Q: What does PBE+D3(BJ) give for a 2D sheet of rhombohedral Ta2SiS2 (R-3m) (number of layers: 2)?
A: The calculated band-gap energy is 0.0 eV.

Q: What does PBE+D3(BJ) give for a 2D sheet of monoclinic Bi2Sb2Se3Te3 (C2/m) (1-layer)?
A: The calculated band-gap energy is 0.7 eV.

Q: What does HSE06+D3(BJ) give for orthorhombic Rb2SnO2(100) (P2_12_12_1) (film thickness 11.8 Å)?
A: The calculated band-gap energy is 2.7 eV.

Q: What does LDA give for CsZnF3 (Pm-3m)?
A: The calculated band-gap energy is 3.6 eV.